Task: estimate the a photodiode's simulation (drift-diffusion, with HSE06's gap and carriers and r²SCAN+rVV10's spectrum) result for monoclinic PbGe3Se4 (Pm) (remark: for evenly absorbed light, since the calculation absorbs none).
Answer: photodetector bandwidth 2.58 GHz and photocurrent density at saturation 955.4 A/cm²

Task: estimate the a photodiode's simulation (drift-diffusion, with HSE06's gap and AMSET on r²SCAN's bands) result for rhombohedral CaCN2 (R-3m).
Answer: photodetector bandwidth 2.36 GHz, bandwidth-efficiency product (BEP) 2.36 GHz, photocurrent density at saturation 124.75 A/cm² and QE (λ = 193 nm) 100 %

Task: estimate the a photodiode's simulation (drift-diffusion, with HSE06's gap and AMSET on r²SCAN's bands) result for rhombohedral Na2Sn(BO3)2 (R-3) (remark: for evenly absorbed light, since the calculation absorbs none).
Answer: photodetector bandwidth 0.445 GHz and photocurrent density at saturation 130.0 A/cm²

Task: estimate the a photodiode's simulation (drift-diffusion, with HSE06's gap and AMSET on r²SCAN's bands) result for tetragonal NaCd2BO4 (I-42m).
Answer: photodetector bandwidth 2.91 GHz, bandwidth-efficiency product (BEP) 2.91 GHz, photocurrent density at saturation 213.2 A/cm² and QE (λ = 355 nm) 100 %

Task: estimate the a photodiode's simulation (drift-diffusion, with HSE06's gap and AMSET on r²SCAN's bands) result for Dy9B5S21 (R3).
Answer: photodetector bandwidth 0.38 GHz, bandwidth-efficiency product (BEP) 0.38 GHz, photocurrent density at saturation 41.1 A/cm² and QE (λ = 355 nm) 100 %

Q: What does a photodiode's simulation (drift-diffusion, with HSE06's gap and AMSET on r²SCAN's bands) give for orthorhombic SbO(AsO4) (P212121)?
A: The photodetector bandwidth is 3.98 GHz, the bandwidth-efficiency product (BEP) is 3.97 GHz, the photocurrent density at saturation is 232.5 A/cm² and the QE (λ = 248 nm) is 100 %.

Q: What does a photodiode's simulation (drift-diffusion, with HSE06's gap and AMSET on r²SCAN's bands) give for monazite-type CaSO4 (P21/c) (remark: for evenly absorbed light, since the calculation absorbs none)?
A: The photodetector bandwidth is 0.39 GHz and the photocurrent density at saturation is 195.6 A/cm².

Q: What does a photodiode's simulation (drift-diffusion from r²SCAN and HSE06, with an input set by hand) give for ScAlO3 perovskite (Pnma) (wavelength: 193, thickness: 2000, diameter: 50, bias: 3, gap: HSE06, bands: semilocal, hole mobility: 49) (remark: with an input set by hand; for evenly absorbed light, since the calculation absorbs none)?
A: The photodetector bandwidth is 1.17 GHz and the photocurrent density at saturation is 536.1 A/cm².

Task: estimate the a photodiode's simulation (drift-diffusion, with HSE06's gap and AMSET on r²SCAN's bands) result for monoclinic Ba2Pd(AsO4)2 (C2/m).
Answer: photodetector bandwidth 0.08 GHz, bandwidth-efficiency product (BEP) 0.07 GHz, photocurrent density at saturation 15.1 A/cm² and QE (λ = 248 nm) 80 %

Q: What does a photodiode's simulation (drift-diffusion, with HSE06's gap and AMSET on r²SCAN's bands) give for SrLa4ON4 (I4) (wavelength: 193, thickness: 1000, diameter: 30, bias: 2, gap: HSE06, bands: semilocal)?
A: The photodetector bandwidth is 2.97 GHz, the QE (λ = 193 nm) is 100 %, the bandwidth-efficiency product (BEP) is 2.97 GHz and the photocurrent density at saturation is 3401.9 A/cm².

Task: estimate the a photodiode's simulation (drift-diffusion, with HSE06's gap and AMSET on r²SCAN's bands) result for orthorhombic AgCu2PS4 (Pmn21).
Answer: photodetector bandwidth 10.32 GHz, bandwidth-efficiency product (BEP) 10.32 GHz, photocurrent density at saturation 494.0 A/cm² and QE (λ = 193 nm) 100 %

Q: What does a photodiode's simulation (drift-diffusion, with HSE06's gap and carriers and r²SCAN's spectrum) give for Tl2CeCu2Se4 (C2/m) (wavelength: 850, thickness: 1500, diameter: 30, bias: 3, gap: HSE06, bands: hse06)?
A: The photodetector bandwidth is 0.1752 GHz, the QE (λ = 850 nm) is 96 %, the bandwidth-efficiency product (BEP) is 0.17 GHz and the photocurrent density at saturation is 43.1 A/cm².